Simulation summary

rev-vdW-DF2 gives SiH4 on NbSi2(10-12) with Si termination and an I precoverage of 5.2 per nm² (1.53 nm² cell) (remark: a rough estimate, and no saddle) a penetration barrier through the adlayer, relative to the gas-phase molecule of 0.24 eV.